Task: estimate the rev-vdW-DF2 result for the step from TiBr4* + H* to TiBr3* + HBr* on the C49-TiSi2(021) slab terminated by silicon (axes chosen so that b > c > a) (remark: this method puts whole depositions too far uphill; the surface itself rearranges).
Answer: energy change of the surface reaction, each species adsorbed on its own 0.19 eV

Q: What does RPBE-D3//r2SCAN+rVV10 give for clean alpha-phase MoO3(010) substrate after CF2 adsorption (molecular adsorbate, areal density 0.77 nm⁻²) (remark: not checked against measurements; electrons probably enter the slab's conduction band, so it's sensitive to the cell and method)?
A: The E_ads (negative for stable adsorption) is -1.64 eV.